First-principles data

| Compound | Space group | Case | Method | Result |
|---|---|---|---|---|
| rhombohedral GeSi₃ | R3m | - | PET-OMAD-S (machine-learned potential) | C44 42.75 GPa; Poisson's ratio (Voigt–Reuss–Hill average) 0.256; estimated Vickers hardness (empirical correlation) 7.248 GPa; polycrystalline P-wave velocity 6.800 km/s; transverse sound velocity v_t of the polycrystalline aggregate 3.896 km/s; Debye temperature (elastic) 470.1 K |
| TiHfCP | P4/mmm | - | r2SCAN | formation enthalpy -0.80 eV/atom |
| tetragonal indium aluminum antimonide InAlSb₂ | P-4m2 | - | PBEsol | mean atomic volume 31.8 Å^3/atom |
| D022 vanadium trialuminide | - | at a pressure of 6 GPa | r2SCAN | theoretical electronic band gap 0.00 eV |
| tetragonal Ta-Co compound Ta₂Co | I4/mcm | - | PBEsol | (ρλ)_c 12.53 10⁻¹⁶ Ω m² |
| B2 RuZr | - | - | PBEsol | bulk modulus 199 GPa |
| monoclinic magnesium zinc oxide Mg₃ZnO₄ | Cm | - | PBEsol | transverse sound velocity v_t of the polycrystalline aggregate 3.504 km/s; Debye temperature (elastic) 514.1 K |
| cubic zirconium platinum germanide ZrPtGe | F-43m | (111) in-plane biaxial strain of -2% | MACE-MPA-0 (machine-learned potential) | strain-induced change in total energy 14.01 meV/atom; half-trace of the in-plane stress tensor (compression negative) -5.744 GPa |